Calculated properties

amorphous SiO2 dried to 1.4 free OH per nm², with strained Si atoms exposed, reaction MoO2Cl2 → MoO2Cl2* (in which the surface's O-Si bond parts) at a full inhibitor layer of aniline (bound by aniline → C6H6N* + H*; 1.4 per nm²), less one molecule per cell,, 1.45 nm² cell; HSE06-D3(BJ)//r2SCAN+rVV10 (remark: not checked against measurements; an unconfirmed saddle; one patch of a glass that a learned potential made; the slab has a lower form); apparent activation energy relative to the separated reactants -0.62 eV